{"compound": "Zr occupying a Ni site at the coincidence-site-lattice Σ9 (221)[1-10] symmetric tilt boundary in CsCl-type NiAl", "system": "replacing the most tightly squeezed nickel atom, one solute atom for every 0.74 nm²", "method": "DFT-r2SCAN", "remark": "not checked against measurements; a lower, rearranged form isn't counted", "energy of the segregated solute minus that of the solute on a substitutional site in bulk NiAl [eV]": -0.66}